| crystal | space group | method | volume [Å³ per atom] |
|---|---|---|---|
| zirconium tin phosphide Zr₆Sn₂P | P-62m, No. 189 | r2SCAN meta-GGA | 21.5 |